formula  symmetry  theory  formation enthalpy [eV atom⁻¹]
InGa2B2Bi5  R3m, No. 160  PET-MAD-S 1.6 (machine-learned potential)  0.4